Computed values

Br4Ge [I-42m, No. 121], at 4.5 GPa
functional: HSE06+D3
volume change: -30.09 %

FePt4Zn [P4/mmm, No. 123], -1.5% biaxial strain in the (001) plane
functional: GGA-PBEsol
atomic volume: 14.0 A^3/atom

higher manganese silicide Mn4Si7, +1.6% uniaxial strain along [001]
functional: r²SCAN
conduction-band effective mass: 1.76 m_0

PbPd5Sb [P4/mmm, No. 123]
functional: GGA-PBEsol
mean density of states in a window of roughly ±0.2 eV centred on EF: 0.425 states/eV per atom

CrOsTa2 [P4/mmm, No. 123]
functional: GGA-PBEsol
Debye temperature from elastic constants: 357.6 K

Ge2Sb2Se5 [P-3m1], P-3m1 order with 43% unlike pairs
functional: rev-vdW-DF2
total energy with respect to the P-3m1 configuration with 29% unlike-atom pairs: 14.68 meV atom⁻¹

Al2In3P2Sb3 [R3m, No. 160], +1.2% uniaxial strain along [1-100]
functional: SOGGA
E_strain: 0.673 meV atom⁻¹
tension-positive uniaxial stress: 0.756 GPa

CoIr2Mo [Ama2, No. 40]
functional: TM
net magnetic moment μ: 0.25 μB per atom

cubic Ag3O4P, +1.5% biaxial strain in the (001) plane
functional: GGA-PBEsol
median optical transition energy: 6.377 eV
E_strain: 1.422 meV atom⁻¹
average in-plane stress (tensile positive): 1.264 GPa

HfZrSi2As2 [P4mm]
functional: PET-OMAD-S (machine-learned potential)
ΔHf: -0.82 eV atom⁻¹

SiAs [Pnnm], at 8 GPa
functional: PBEsol+D3(BJ)
atomic volume: 17.6 A^3/atom

N2Ta2Ti3Zr3 [Fmmm, No. 69]
functional: GGA-PBEsol
atomic volume: 15.8 A^3/atom